| Crystal | Space group | Case | Theory | Remark | Result |
|---|---|---|---|---|---|
| VRu₂MoN₄ | No. 156 | - | TASK | - | computed band gap E_g 0.00 eV |
| Li₂TlNbO₄ | No. 121 | - | SevenNet-l3i5 (machine-learned potential) | - | cell volume per atom 15.0 Å^3/atom |
| In2Ga2SSe3 | Pm | - | r2SCAN+rVV10 | - | CBM effective mass 0.18 m_e |
| CdSnSTe | P4/mmm | at 2 GPa | r2SCAN meta-GGA | - | cell volume per atom 25.6 Å^3/atom |
| C2H8BrNOGe | P-1 | at 4.5 GPa | r2SCAN+rVV10 | - | computed band gap E_g 4.01 eV |
| TiMo₃Si₂C₆ | No. 156 | - | r2SCAN meta-GGA | doubtful: the average over energy may be far from the value at the Fermi level itself, and can even change the other way | D(E) averaged from about 0.4 eV below to about 0.4 eV above E_F 0.418 states/eV per atom |
| Ta3Rh3Cu4 | P3m1 | - | r2SCAN-L | doubtful: it includes the strain energy of another functional's geometry | E_f 0.14 eV/atom |
| BaMg₃Ge₈O₂₀ | No. 6 | - | HSE06 hybrid DFT | - | computed band gap E_g 4.19 eV |